First-principles data

With PBE0, we obtain for the Hᵢ-V_Hf associate in hafnon (hafnium(IV) silicate) (remark: the host may rearrange around v_Hf–H_i(+2); the host may rearrange around v_Hf–H_i(+1)) a (+2/+1) level relative to the valence band maximum of 1.03 eV.
Calculations on a V_Li center in LiZn(CO₃)(OH) (Pmn2₁) with DD-RSH-CAM (remark: further charges may be stable) yield a (+1/-1) level relative to the valence band maximum of 2.77 eV and a (+1/-1) level's depth below the conduction band minimum of 6.26 eV.
Calculations on a Na_K center in β-salt of tartar (crystallographic site 4a located at 0, 0, 0) with r2SCAN with HSE06 band edges yield a (+1/0) level relative to the valence band maximum of 1.14 eV and a donor ionization energy (+1/0) of 4.66 eV.
With r2SCAN with HSE06 band edges, we obtain for a Si_Ga center in alpha-Ga₄GeO₈ (Wyckoff site 4i, x = 0.46, y = 0, z = 0.28) a (+1/0) level relative to the valence band maximum of 4.21 eV and a donor ionization energy (+1/0) of 0.04 eV.
Calculations on a Zn_Sc center in Sc₂KF₇ (Cmmm) with r2SCAN with HSE06 band edges (remark: further charges may be stable) yield an acceptor ionization energy (0/-1) of 2.99 eV and a (0/-1) level's depth below the conduction band minimum of 5.35 eV.
With HSE, we obtain for F on O's site next to Zr on Y's site in cubic Y2O3 (Ia-3) a (-1/-2) level relative to the valence band maximum of 5.54 eV and a (-1/-2) level's depth below the conduction band minimum of 0.12 eV.
Calculations on an Al_Sb center in zincblende aluminium antimonide with HSE (remark: further charges may be stable) yield an acceptor ionization energy (0/-1) of 0.51 eV, a (0/-1) level's depth below the conduction band minimum of 1.25 eV, a (-1/-2) level relative to the valence band maximum of 0.99 eV and a (-1/-2) level's depth below the conduction band minimum of 0.77 eV.
Calculations on a Ga_Li center in GaLiSi₂O₆ clinopyroxene (C2/c) with r2SCAN with HSE06 band edges (remark: further charges may be stable; The perfect crystal gains by a distortion that a defect or a carrier set off in another calculation, so it is probably unstable at 0 K, and these numbers are for the undistorted form) yield a (+2/+1) level relative to the valence band maximum of 3.73 eV, a (+2/+1) level's depth below the conduction band minimum of 2.78 eV, a (+1/0) level relative to the valence band maximum of 4.22 eV and a donor ionization energy (+1/0) of 2.29 eV.
With HSE, we obtain for a Si_P center in BeSiP₂ (I4̄2d) an acceptor ionization energy (0/-1) of 0.79 eV and a (0/-1) level's depth below the conduction band minimum of 1.08 eV.
Calculations on a Hᵢ center in cubic perovskite barium zirconium oxide with DD-RSH-CAM yield a (+1/-1) level relative to the valence band maximum of 4.84 eV and a (+1/-1) level's depth below the conduction band minimum of 0.97 eV.
Calculations on In on Zn's site in Zn3P2S8 (P-4n2) (site 4h at 0 0.5 0.02) with HSE yield a (+1/-1) level relative to the valence band maximum of 2.52 eV and a (+1/-1) level's depth below the conduction band minimum of 0.94 eV.
With r2SCAN with HSE06 band edges, we obtain for Rb vacancy in RbH2I3O9 (P1) (site 1a at 0 0 0) (remark: further charges may be stable) an acceptor ionization energy (0/-1) of 1.05 eV and a (0/-1) level's depth below the conduction band minimum of 3.79 eV.
Calculations on a V_P center in zincblende gallium monophosphide with HSE (remark: further charges may be stable) yield a (+1/0) level relative to the valence band maximum of 1.35 eV, a donor ionization energy (+1/0) of 0.92 eV, an acceptor ionization energy (0/-1) of 1.44 eV, a (0/-1) level's depth below the conduction band minimum of 0.83 eV, a (-1/-2) level relative to the valence band maximum of 1.78 eV and a (-1/-2) level's depth below the conduction band minimum of 0.48 eV.
Calculations on an Y_Cd center in cadmium(II) selenide (CdSe) (P6₃mc) (crystallographic site 2a located at 0, 0, 0) with HSE yield a (+1/0) level relative to the valence band maximum of 1.54 eV and a donor ionization energy (+1/0) of 0.02 eV.
With HSE, we obtain for a V_O center in Cs₃YP₂O₈ (P2₁) (crystallographic site 2a located at 0.43, 0.32, 0.99) (remark: further charges may be stable) a (+2/0) level relative to the valence band maximum of 2.84 eV and a (+2/0) level's depth below the conduction band minimum of 3.42 eV.
Calculations on a N_S center in AuBaSF (Cmme) with HSE yield an acceptor ionization energy (0/-1) of 1.37 eV and a (0/-1) level's depth below the conduction band minimum of 0.98 eV.
Calculations on a V_Ca center in Ca₅Si₂O₁₁C (P2₁/c) (at (0.33, 0.01, 0.13) on a 4e lattice site) with HSE (remark: further charges may be stable) yield a (-1/-2) level relative to the valence band maximum of 0.92 eV and a (-1/-2) level's depth below the conduction band minimum of 5.47 eV.
Calculations on the Sc_Al-S_N associate in w-aluminium nitride with PBE0 (remark: at or just beyond a band edge in HSE06) yield an acceptor ionization energy (0/-1) of 6.08 eV and a (0/-1) level's depth below the conduction band minimum of 0.24 eV.
Calculations on an Asᵢ center in trizinc diarsenate (Zn₃(AsO₄)₂) (P2₁/c) with r2SCAN with HSE06 band edges yield a (+1/0) level relative to the valence band maximum of 4.33 eV and a donor ionization energy (+1/0) of 0.05 eV.
With r2SCAN with HSE06 band edges, we obtain for a Br_Se center in lanthanum fluoroselenide (LaSeF) (P6₃/mmc) a (+1/0) level relative to the valence band maximum of 2.61 eV and a donor ionization energy (+1/0) of 0.02 eV.
Calculations on a Ho_Y center in CuY₃SiS₇ (P6₃) with r2SCAN with HSE06 band edges (remark: 4f levels left out) yield a (+1/0) level relative to the valence band maximum of 0.12 eV and a donor ionization energy (+1/0) of 2.63 eV.
Calculations on a N_Te center in Zn₄CdTe₄Se (Imm2) (crystallographic site 4d, (x, y, z) = (0, 0.3, 0.28)) with HSE yield an acceptor ionization energy (0/-1) of 0.04 eV and a (0/-1) level's depth below the conduction band minimum of 1.98 eV.
Calculations on a vacancy of Ca next to a vacancy of Ca in CaF2 (Fm-3m) with PBE0 (remark: v_Ca–v_Ca(-3) may not be converged; v_Ca–v_Ca(-4) may not be converged) yield a (-3/-4) level relative to the valence band maximum of 4.03 eV.
With HSE, we obtain for a Hᵢ center in Bi₂NdO₄Br (P4/mmm) (remark: 4f levels left out) a (+1/0) level relative to the valence band maximum of 2.14 eV and a donor ionization energy (+1/0) of 0.00 eV.